formula; symmetry; case; theory; wavenumber of the lowest-lying optical phonon at the Brillouin zone centre (negative if imaginary) [cm^-1]
tetragonal BaFe2C2; I4/mmm; +3% biaxial strain parallel to (001); GGA-PBEsol; 86.82